Within DFT-r2SCAN, tetragonal Nb₅CoGa₂ [I4/mcm] is found to have a formation energy of -0.28 eV/atom.
Within DFT-r2SCAN, monoclinic Hf₄Pt₂In₅ [P2/m] is found to have a formation energy of -0.56 eV/atom.
orthorhombic In₂Cr₃O₁₂ [Pbcn] was studied in DFT-r2SCAN, where its formation energy equals -1.79 eV/atom.
As measured, NbN (phase not stated) has a formation enthalpy of -246.86 kJ/mol, or -1.2793 eV/atom (298 K). Within DFT-r2SCAN, WC-type niobium mononitride [P-6m2] is found to have a formation energy of -1.33 eV/atom.
Within DFT-r2SCAN, rhombohedral WSi₂N₄ [R3m] is found to have a formation energy of -1.10 eV/atom.
orthorhombic Ba₃H₅I [Cmcm] was studied in DFT-r2SCAN, where its formation energy equals -0.91 eV/atom.
Within r²SCAN+rVV10, trigonal NaHf₄C₁₈S₈ [P3m1] is found to have a formation energy of -0.73 eV/atom.
Experimentally, NiAl2O4 (cubic, Fd-3m) has a formation enthalpy of -1920.5 kJ/mol (298 K). inverse spinel nickel aluminum oxide [Imma] was studied in DFT-r2SCAN, where its formation energy equals -2.71 eV/atom.
hexagonal CuTaSe₂ [P6₃mc] was studied in DFT-r2SCAN, where its formation energy equals -0.60 eV/atom.
tetragonal Ba₂CuTa₃O₁₀ [P4/mmm] was studied in DFT-r2SCAN, where its formation energy equals -2.95 eV/atom.
Zr2IrPtAuHg [Amm2] was studied in DFT-r2SCAN, where its formation energy equals -0.73 eV/atom.
Within DFT-HSE06, monoclinic GeSiO₄ [C2/c] is found to have a formation energy of -2.27 eV/atom.
tetragonal CuHgBeAlTe₄ [I-4] was studied in DFT-r2SCAN, where its formation energy equals -0.35 eV/atom.
orthorhombic Dy₆HgSi₂ [Immm] was studied in r²SCAN+rVV10, where its formation energy equals -0.61 eV/atom.
Within HSE06+D3, orthorhombic Nd₂SeS₂ [Pnma] is found to have a formation energy of -2.39 eV/atom.
Within DFT-HSE06, monoclinic LuGaZrSn₄O₁₃ [C2/m] is found to have a formation energy of -2.21 eV/atom.
Lu6Os6Ga16Si [R3m] was studied in DFT-r2SCAN, where its formation energy equals -0.49 eV/atom.
rhombohedral Mg₁₅Ti₁₆OsO₄₈ [R3] was studied in DFT-r2SCAN, where its formation energy equals -3.14 eV/atom.
Within DFT-r2SCAN, BaSr9Be4Ti2N12 [P4/nmm] is found to have a formation energy of -1.15 eV/atom.
Within r²SCAN+rVV10, Tl3BaV5O15 [P-1] is found to have a formation energy of -2.38 eV/atom.
Within DFT-r2SCAN, half-Heusler TiFeSb is found to have a formation energy of -0.35 eV/atom.
monoclinic Ca₂MgAgCd₂As₄ [C2/m] was studied in DFT-r2SCAN, where its formation energy equals -0.74 eV/atom.
orthorhombic Ba₃La₄Ge₁₃ [Cmcm] was studied in DFT-r2SCAN, where its formation energy equals -0.68 eV/atom.
Within DFT-r2SCAN, orthorhombic MgAl₂SnN₄ [Pmn2₁] is found to have a formation energy of -1.04 eV/atom.